Crystal, Space group, Method, r²SCAN bandgap excluding SOC [eV]
rhombohedral Cs₃Lu₂Cl₉, R-3c, r²SCAN, 5.61